First-principles data

## α-Ga2O3 (R-3c) with Nb on 1.56% of the Ga sites (6.5×10²⁰ cm⁻³), periodic array of neutral dopants, at the undoped r2SCAN lattice, no spin-orbit coupling
LAK on r²SCAN geometries results
remark: not checked against measurements; dopant states pin the Fermi level, so the carrier count is an estimate
centroid of the second-lowest minority-spin Nb d band in the conduction band, measured from the valence band maximum: 6.58 eV
energy of the bottom of the second-lowest minority-spin niobium d level in the conduction band above the valence-band maximum: 6.49 eV
top of the second-lowest minority-spin d level of Nb in the conduction band relative to E_V: 6.65 eV
occupation of the second-lowest resonant Nb d level in the conduction band, spin-minority channel: 0.0 %
Nb share of the second-lowest minority-spin Nb d level in the conduction band: 57 %